Simulation summary

LAK on r²SCAN geometries run on a-InGaZnO4 at a low density of 5.53 g/cm³, Zn atom (bonded to 4 O; 3.85 Å from the defect) at an O vacancy (charge +2; the missing O was bonded to 2 In and 1 Ga; nearest metals In at 2.1 Å, In at 2.5 Å, Ga at 2.6 Å, Ga at 3.2 Å and Zn at 3.6 Å) (remark: such values missed their lab check; a learned potential made the glass; includes a lasting rearrangement of the glass) finished: quadrupole coupling C_Q of ⁶⁷Zn = 22.8 MHz